Compound, Space group, System, Theory, Remark, Result, experimental value
Fe₅Al₄Si, "P4/mmm, #123", -, SevenNet-0 (machine-learned potential), -, shear modulus (Hill average) 66.99 GPa; Young's modulus (Hill average) 179.0 GPa; elastic constant C11 253.5 GPa; elastic constant C12 158.0 GPa; elastic constant C13 150.8 GPa; elastic constant C33 215.8 GPa, -
Sr₃In₄Al₂, "C2/m, #12", "(010) facet, d_slab = 7.3 Å", HSE06, doubtful: it includes the strain energy of another functional's geometry, surface energy 0.76 J/m2, -
FePt3Au2, C2/m, -, r2SCAN, -, density 18.33 g/cm³; mean distance to the nearest neighbour 2.724 Å; lattice constant a 12.06 Å; lattice constant b 2.817 Å; lattice constant c 5.680 Å; β of the conventional cell 103.6 °, -
CaTeO₄, "Pbcn, #60", "copper replacing calcium, site fraction 1/8", DD-PBE0, -, theoretical gap between filled and empty levels 5.064 eV; net spin moment of the cell 1 μB; largest spin moment on one atom 0.825 μB, -
Ag2Al3, R-3m, -, r²SCAN+D4, -, density of states within about 0.2 eV of the Fermi level 0.311 states/eV per atom, -
YHfP₂, -, "thin film exposing the (112̄0) face, slab thickness of about 8 Å, surface indexed in the ordered cell", TASK, -, work function 3.16 eV, -
Sr₄MoO₆, "R3̄c, #167", -, PBEsol+DMFT, -, largest lasting moment of a d shell in the paramagnet 1.749 μB; largest instantaneous moment of a d shell 2.120 μB, -
WMo, -, "(100) film, about 8 Å thick", r2SCAN, -, work function 4.02 eV, -
γ-Nb₅Si₃, -, "tungsten replacing silicon, doped with 8.33% tungsten", HSE06, -, density of states within about 0.4 eV of the Fermi level 0.453 states/eV per atom, -
B₃N₂As, "I4̄m2, #119", "(100) facet, d_slab = 8.5 Å", PBEsol, -, theoretical band gap 0.00 eV, -
MoCrAsP3, Cm, -, r2SCAN, -, density 6.115 g/cm³; mean distance to the nearest neighbour 2.393 Å; lattice constant a 8.490 Å; lattice constant b 3.143 Å; lattice constant c 7.359 Å; β of the conventional cell 119.2 °, -
Zr₆IrTe₂, "P31m, #157", "titanium replacing zirconium (14-fold site), site fraction 1/18", r2SCAN, -, density of states within about 0.4 eV of the Fermi level 0.647 states/eV per atom, -
Sc₃InGaN₅, "R3m, #160", -, r²SCAN+D3(BJ)-ATM, -, theoretical widest gap near the Fermi level 1.057 eV; theoretical gap between filled and empty levels 1.057 eV, -
Ti₂VC₂, "C2/m, #12", "neutral vanadium monovacancy, 30-atom supercell", r2SCAN, "doubtful: the average over energy may be far from the value at the Fermi level itself, and can even change the other way", density of states within about 0.4 eV of the Fermi level 0.509 states/eV per atom, -
ScNiSn, -, "thin film exposing the (100) face, about 10 Å thick, with germanium in place of the outermost tin", BEEF-vdW, -, work function 4.44 eV, -
MnCoGa2, I4/mmm, "neutral Mn-on-Ga antisite, 32-atom cell", r2SCAN, doubtful: it relaxed to a cell whose proportions differ from the given one's by over 8%, density of states within about 0.4 eV of the Fermi level 0.444 states/eV per atom; spin polarisation near the Fermi level 0.41 %; net spin moment of the cell 4.153 μB; largest spin moment on one atom 3.685 μB, -
Ta₃GeSi₅, -, "thin film exposing the (001) face, t_film ≈ 13 Å, surface ∥ parent {0001}_hex, Pt replacing the outermost Si", PBEsol, -, work function 4.96 eV, -
Hf2Mo2C3, C2/m, "(110) surface, 9.0 Å film", HSE06, -, density of states within about 0.2 eV of the Fermi level 0.274 states/eV per atom, -
ZnCrNiO₄, "Imma, #74", "nitrogen replacing oxygen (next to 1 Cr, 2 Ni and 1 Zn), site fraction 1/16", r²SCAN+rVV10, -, density of states within about 0.4 eV of the Fermi level 0.319 states/eV per atom; spin polarisation near the Fermi level 99.24 %; net spin moment of the cell 15 μB; largest spin moment on one atom 2.345 μB, -
X1-La₂SiO₅, -, "calcium replacing lanthanum (8-fold site), site fraction 1/8", DD-RSH-CAM, doubtful, theoretical widest gap near the Fermi level 4.442 eV, "La2SiO5 (P21/c): optical gap = 4.94 eV (undoped, indirect-allowed Tauc plot, diffuse reflectance)"
fluorite CaF₂, -, "palladium replacing calcium, site fraction 1/8", r2SCAN, -, lattice constant a 5.438 Å; mean distance from the doped site to its 8 nearest neighbours 2.348 Å; change in volume per atom -0.157 %, -
WTiC2, P31m, "Mn substituting for Ti (3-fold site), 1 in 9", r2SCAN, -, lattice constant a 5.198 Å; lattice constant c 5.711 Å; mean distance from the doped site to its 3 nearest neighbours 1.932 Å; change in volume per atom -1.031 %, -
W₂Mo₃N₅, "P6̄m2, #187", "phosphorus replacing nitrogen (site 1 of 3), doped with 20% phosphorus", r2SCAN, -, lattice constant a 2.914 Å; lattice constant c 14.87 Å; mean distance from the doped site to its 6 nearest neighbours 2.438 Å; change in volume per atom 7.276 %, -
Sr₂Pd₂Ag, "P4/mbm, #127", "(100) facet, d_slab = 11.1 Å", r²SCAN+SOC, -, work function 2.33 eV, -